DFT results

When a neutral lutetium monovacancy (V_Lu) (3-fold site) in Lu5Rh3 (P6_3/mcm, no. 193) (32-atom simulation cell, Rh-rich chemical potentials) is calculated with r2SCAN meta-GGA, the formation enthalpy is 1.33 eV.

When the (110) surface of Ru2NiCu (P4/mmm) (7.2 Å film) is calculated with SevenNet-l3i5 (machine-learned potential), the E_surf is 2.20 J m⁻².

We ran DFT (PBEsol) on a (100)-oriented surface of Sr2GdO4 (Pbam, no. 55) (film thickness 12.2 Å) and found that its theoretical E_gap is 0.00 eV.

We ran PET-OMat-S (machine-learned potential) on HfTaZr (P3m1, no. 156) and found that its V/N is 21.0 Å^3/atom.

When Y4Ni2SnGe4 (P-1, no. 2) is calculated with DFT (PBEsol), the DOS within ~0.4 eV of E_F is 0.483 states/eV per atom.

We ran sX-LDA on a (001)-oriented surface of MoSi2-type OsAl2 (film thickness 8.3 Å) (remark: doubtful) and found that its work function Φ is 3.21 eV.

When N substituting for O (next to 1 Mo, 1 Ti and 1 V) in V2TiMoO8 (Immm) (1 in 24) is calculated with DFT (PBEsol), the substitutional energy is 2.80 eV.

When the (010) surface of Cs4PtO4 (C2/m) (6.6 Å film) is calculated with DFT (PBEsol), the electron affinity is 1.62 eV.

We ran DFT (PBEsol) on Ta3O7F (Cmmm, no. 65) and found that its theoretical largest energy gap near the Fermi level is 2.275 eV and its theoretical HOMO-LUMO energy gap ΔE_HL is 2.275 eV.

When substitutional germanium on the indium site (Ge_In) in RhCu2In (P4/mmm, no. 123) (1-in-8 replacement) is calculated with DFT (PBEsol), the DOS within ~0.4 eV of E_F is 0.287 states/eV per atom.

We ran HSE06 hybrid DFT on substitutional sulfur on the oxygen site (S_O) (site 2 of 3) in yavapaiite-type BaZrP2O8 (1-in-32 replacement) and found that its unit cell dimension a is 8.769 Å, its lattice parameter b is 5.328 Å, its cell length c is 7.972 Å, its average distance from the dopant atom to the nearest neighboring atom is 2.001 Å and its volumetric strain based on volume per atom is 2.095 %.

When a (110)-oriented surface of CoNiCu (P4mm, no. 99) (film thickness 5.2 Å) is calculated with r2SCAN meta-GGA, the DOS within ~0.2 eV of E_F is 0.889 states/eV per atom, the DOS spin polarization near E_F is -75.41 % and the maximum local spin moment is 2.095 Bohr magnetons.